DFT (PBE) gives B20 osmium monosilicide(001) (4.7 Å film) (remark: doubtful: it includes the strain energy of another functional's geometry) a surface energy of 2.43 J/m².